Calculated properties

r2SCAN+rVV10 predicts that trigonal HfS2(0001) with a bcc W(110) overlayer has a d_min (film–substrate) of 2.42 Å and an interfacial dipole energy of -0.20 eV.